First-principles data

At the HSE12 level, the neutral Si vacancy (VSi) in cubic NbSi (space group No. 198) (32 atoms per supercell) shows a density of states within about 0.4 eV of the Fermi level of 0.350 states/eV per atom.